Crystal	System	Functional	Remark	Minimum bond length from adsorbed-species carbon to surface iridium [Å]	Largest C-H bond length inside the adsorbate [Å]	C–C bond distance in the adsorbate [Å]
C2H5 adsorbed on a (111) iridium surface already carrying 3.1 acetylacetonate groups per square nanometer	1.61 nm² cell, acac: acetylacetonate	rev-vdW-DF2	the layer rearranges into a higher form than its reference, and a lower one may exist; the layer has a lower arrangement that the search missed; the search may have missed a lower arrangement of the layer	2.12	1.11	1.52